First-principles data

| Formula | Space group | Case | Method | Remark | Result |
|---|---|---|---|---|---|
| HfAgKTe2Se | P21/m | vacancy on the Se sublattice (VSe), defect formation energy minimized over growth conditions | r2SCAN+rVV10 with HSE06 band edges | - | formation energy with the Fermi level at midgap 2.37 eV |
| Cu2UO2(PO4)2 | C2/m | (20-1) surface, ending in O over P, 2 O and O | r2SCAN meta-GGA | - | O surface-atom displacement along the outward normal, referenced to the slab center -0.59 Å |
| corundum-type Ta2Mg4O9 | P-3c1 | Ta-on-Mg antisite (TaMg), 4d site at (1/3, 2/3, 0.31) | r2SCAN with HSE06 band edges | - | number of unpaired spins in charge state +3 0.00; number of unpaired spins in charge state +2 1; number of unpaired spins in charge state +1 0.00; number of unpaired spins in charge state 0 1; number of unpaired spins in charge state -1 0.00; number of unpaired spins in charge state -2 1 |
| (101) Co2ErSi2 surface | I4/mmm | a half-occupied layer of Er termination above Co | r2SCAN meta-GGA | - | average surface stress (f_xx + f_yy)/2 (positive in tension) 0.4 N/m |
| Al2TeSe2 | I41md | Cr on the Al site (CrAl), defect formation energy minimized over growth conditions | r2SCAN+rVV10 with HSE06 band edges | - | formation energy with the Fermi level at midgap 1.13 eV |
| (001) InCo2Sm surface | Pmma | In termination above Sm | r2SCAN meta-GGA | - | In surface-atom displacement along the outward normal, referenced to the slab center -0.07 Å |
| AgAlTe1.792S0.208 | I-42d | random alloy | r2SCAN+rVV10 | - | ΔE_mix 13.7 meV/atom; interaction parameter Ω 0.293 eV per shared site; crystal density 5.28 g/cm³; relative volume of mixing ΔV_mix/V_Vegard -0.1 % |
| BiCa2SrN | P4/mmm | vanadium on the Ca site, defect formation energy minimized over growth conditions | r2SCAN+rVV10 with HSE06 band edges | further charges may be stable | charge-state +3 formation energy (E_F at the VB maximum) 1.79 eV; charge-state +2 formation energy (E_F at the VB maximum) 1.31 eV; charge-state +1 formation energy (E_F at the VB maximum) 1.65 eV; charge-state 0 formation energy (E_F at the VB maximum) 2.23 eV |